Simulation summary

Crystal; Symmetry; experiment; Theory; E_form [eV atom⁻¹]
tetragonal GST124 (GeSb₂Te₄); I-4m2, #119; GeSb2Te4 (layered tetradymite-like, R-3m): formation enthalpy = -79.14 kJ/mol (298 K, silver-saturated, extrapolated from 455-505 K, EMF of galvanic cells); PBEsol; -0.01
rhombohedral Al₃B₂P₂As₃; R3m, #160; -; PBE; -0.19
cubic PbSrHfTiO₆; F-43m, #216; -; WC; -3.01
monoclinic FeCoPtNi; Pm, #6; -; PBEsol; -0.05